DFT results

surface step Ru(acac)3* → Ru(acac)2* + acac* on a slab of Ru(0001) carrying 5.0 preadsorbed CH₃ per nm², 1.59 nm² cell, acac: acetylacetonate by rev-vdW-DF2 (remark: the barrier may be too high, as the path starts above the reactants' lowest state; a lower path may have been missed) => TS Ru···O distance (bond cleavage) 2.48 angstrom, rigid-slab imaginary frequency at the first-order saddle point, given as a positive number 79 cm^-1, net Bader charge of the adsorbate at the transition state -0.84 e, change in forward activation energy on including zero-point energy -0.04 eV